LAK gives Sc5Ga3 [P6_3/mcm, hexagonal] a volume of 22 Å³ per atom.

Measurements on Cs2TlAgBr6 (Fm-3m) find a band gap of 0.95 eV (double perovskite, direct, parity-forbidden transition). HSE06 with spin-orbit coupling predicts that double perovskite Cs2TlAgBr6 (geometry: r2SCAN-rVV10) has a computed band gap of 0.0 eV.

r2SCAN gives Mn3Al2Si3O12 [Ia-3d, cubic] an elastic constant C66 of 92.5 GPa.

HSE06+D3 predicts that Cr2(SO4)3 [R-3] (remark: D3 may have made this false) has a computed band gap of 4.9 eV.